| compound | symmetry | functional | result |
|---|---|---|---|
| Fe4AlGe | C2/m | r2SCAN meta-GGA | closest Fe–Fe contact distance 2.46 Å; nearest-neighbour Fe–Ge distance 2.52 Å; nearest-neighbour Fe–Al distance 2.54 Å |
| MnGe3Cl8 | P1 | r2SCAN+U+rVV10 shifted to the HSE06 gap | long-wavelength index of refraction 2.02; high-frequency dielectric constant 4.07; refractive index at 589 nm 2.09; Δn (long-wavelength limit) 0.043; Δn(589 nm) 0.050; Abbe number Vd 19 |
| Sc4Ru5In | P4/mmm | r2SCAN meta-GGA | C11 259 GPa; C12 107 GPa; C13 105 GPa; C33 263 GPa; C44 58.8 GPa; C66 66.5 GPa |
| Ta2VCr3 | R-3m | r2SCAN meta-GGA | average interband contribution to Im(ε) in the 800–2500 nm range 26 |
| LaScO2S | P4mm | r2SCAN meta-GGA | hole effective mass mh* in the (001) plane 0.93 m_0; mh* along c 3.3 m_0 |
| CuZn3Se4 | P-43m | r2SCAN meta-GGA | formation enthalpy -0.64 eV/atom |
| RaLuF5 | C2/c | r2SCAN meta-GGA | hole effective mass at 7° from [10−1] 16 m_0; hole effective mass at 9° from [101] 28 m_0 |
| CsCdScO3 | Cmcm | r2SCAN meta-GGA | average Bader volume per Cs atom 29.4 Å^3; average Bader volume per Cd atom 15.3 Å^3; average Bader volume per Sc atom 9.2 Å^3; average Bader volume per O atom 14.9 Å^3 |
| Ba2Pt6InGa | R-3m | r2SCAN meta-GGA | In quadrupolar coupling magnitude 437 MHz; highest ν_NQR(In) 72.8 MHz; electric field gradient (EFG) Vzz at gallium nuclei 14.9 ×10²¹ V/m²; (Vxx − Vyy)/Vzz at the Ga site 0.00; Ga quadrupolar coupling magnitude 61.4 MHz; highest ν_NQR(Ga) 30.7 MHz |
| CsB9H14 | P-1 | r2SCAN meta-GGA | first-order pressure coefficient of the electronic gap 75.6 meV/GPa; computed hydrostatic deformation potential of the gap (dE_g/dlnV) -0.60 eV; computed volume deformation potential of the minimum direct band gap -0.84 eV; bulk modulus 8.0 GPa |
| Zr5O2 | C2/c | r2SCAN meta-GGA | bare plasma frequency ωpl 1.97 eV; square root of the mean-square Fermi velocity 2.74 ×10⁵ m/s; λ × ρ0 36.9 ×10⁻¹⁶ Ω m²; minimum plasma frequency 1.72 eV; plasma frequency along the direction where it is highest 2.35 eV; figure of merit ρλ along the optimal transport axis 26.9 ×10⁻¹⁶ Ω m² |
| CsIrP | P4/nmm | r2SCAN+rVV10 | ε2^inter(0.5 eV) 13; ε2^inter(0.75 eV) 6.6; ε2^inter(1 eV) 5.8; ε2^inter(1.25 eV) 5.7; ε2^inter(1.5 eV) 5.8; ε2^inter(2 eV) 4.7 |
| Ga2GeTe | I-42d | GW (G₀W₀@r2SCAN) | computed minimum vertical gap between the valence and conduction bands 1.18 eV; quasiparticle renormalization factor Z at the VBM 0.76; Z_CBM 0.77; computed Eg^SOC 1.01 eV; computed spin-orbit-corrected direct band-gap energy 1.01 eV |
| LaNiIr2 | R-3m | r2SCAN meta-GGA | Re(ε) at 633 nm -9.1; optical dielectric constant (imaginary part, 633 nm) 32 |
| RbAuS | Cmcm | r2SCAN+rVV10 | rigidity modulus 9.6 GPa; elastic modulus (E) 25.1 GPa; ν 0.30; calculated density 6.05 g/cm^3; bulk modulus 20.2 GPa; universal elastic anisotropy index 2.8 |
| K2H(BH4) | Imm2 | r2SCAN meta-GGA | me* along c 0.70 m_0; effective mass of electrons along the crystallographic b axis 1.1 m_0; effective mass of electrons along the crystallographic a axis 1.3 m_0 |
| LiAgGa2Se4 | I-4 | r2SCAN meta-GGA | bulk elastic modulus 47 GPa |
| Mg2RhAg | Fm-3m | r2SCAN meta-GGA | ε2^inter(0.5 eV) 40; ε2^inter(0.75 eV) 33; ε2^inter(1 eV) 11; ε2^inter(1.25 eV) 11; ε2^inter(1.5 eV) 12; ε2^inter(2 eV) 9.4 |
| C16H28N2O10PtS4 | P-1 | r2SCAN+rVV10 | electric field gradient (EFG) Vzz at nitrogen nuclei -2.42 ×10²¹ V/m²; (Vxx − Vyy)/Vzz at the N site 0.98; N quadrupolar coupling magnitude 1.20 MHz; highest ν_NQR(N) 1.19 MHz |
| Tm2RuB6 | Pbam | r2SCAN meta-GGA | formation enthalpy -0.81 eV/atom |
| PdCuAs6 | C2/m | HSE06 hybrid DFT | computed band gap 0.00 eV |
| GaOF | P41212 | r2SCAN meta-GGA | bulk/shear modulus ratio 2.98; vl 5.10 km/s; transverse speed of sound 2.46 km/s; Debye sound velocity vD 2.76 km/s; characteristic Debye temperature Θ 368 K; minimum lattice thermal conductivity 1.1 W/(m K) |
| LaCeOs2P2O2 | P4mm | r2SCAN meta-GGA | Fermi-level DOS including spin-orbit effects 0.47 per eV per atom |
| Ba3Zn2(BO3)3F | Pnma | r2SCAN with spin–orbit coupling | electronic band gap at the r2SCAN+SOC level 4.22 eV |